Calculations on a surface O atom (bonded to 2 Si, and to Hf of the adsorbate; 1.5 Å below the adsorbate-free surface's top heavy atom; one of 2 alike) beside intact adsorbed HfCl4 on amorphous SiO2 surface with Si-CH3 species at an areal density of 4.1 nm⁻² (adsorbed at an areal density of 0.69/nm²) with PBEsol ΔSCF on r2SCAN+rVV10 geometries (remark: its lab check passed, but had no case like this; one small patch, and a learned potential made the glass; at best metastable, as a reacted form is lower) yield an EB(O 1s) (adsorbate-free surface E_vac = 0, calibrated to one experimental line) of 537.78 eV and an O 1s binding energy shift relative to the substrate peak of 0.48 eV.